compound & space group & case & method & result \\
\hline
Li2Ga2Se3S & Cm & (010) surface, 5.9 Å film & SevenNet-l3i5 (machine-learned potential) & surface energy 0.25 J/m² \\
Ga10PN5As4 & Pm & - & DFT-PBE & density of states within about 0.4 eV of the Fermi level 0.098 states/eV per atom; energy of mixing from Ga5P3As2 and Ga5N3As2 in the R3m structure 41.90 meV/atom \\